Simulation summary

Sr$_9$PN$_5$ [Cm]; DFT (r2SCAN) (remark: doubtful); m$_h$* (harmonic average over directions): 1.245 m_e
SrMgAsBr [P4/nmm]; DFT-LDA; m$_h$* (harmonic average over directions): 1.025 m_e
Sc$_2$InYN$_4$ [P2/m]; DFT (r2SCAN); m$_h$* (harmonic average over directions): 0.443 m_e
CuAgAl2Br8 [C2]; BLYP (remark: doubtful); m$_h$* (harmonic average over directions): 4.043 m_e